Computed values

HSE06 hybrid DFT gives monoclinic (P21/c) ZrO2 with Gd on 6.25% of the cation sites, Ti on 3.12% of the cation sites and compensating vacancies on 1.56% of the O sites (stress-free, one quasi-random Zr29Gd2TiO63 cell) (remark: not checked against measurements) a smallest of the three pseudocubic lattice parameters of 5.179 Å, a pseudocubic lattice parameter b_pc, with a_pc ≤ b_pc ≤ c_pc of 5.209 Å and a largest of the three pseudocubic cell lengths of 5.331 Å.